DFT results

| Compound | Space group | System | Theory | Energy given off on taking up F2 [eV per molecule] | Mass that the first step takes up as F2 [%] | Energy given off on taking up N2 [eV per molecule] | Mass that the first step takes up as N2 [%] | Energy given off on taking up O2 [eV per molecule] | Mass that the first step takes up as O2 [%] |
|---|---|---|---|---|---|---|---|---|---|
| Hf3Sn | I4/mmm, no. 139 | species: F2 N2 O2 | r²SCAN | 10.19 | 15.5 | 8.56 | 0.5 | 12.10 | 0.5 |